Calculations on the point defect F$_{\mathrm{O}}$ in orthorhombic Li$_{2}$SrO$_{2}$ [No. 62] with a hydrogen-like model (on r²SCAN's band mass) (remark: a hydrogen-like estimate) yield a donor ionization energy of 0.06 eV and an ionization energy of the deepest defect level, measured from the nearer band edge of 0.06 eV.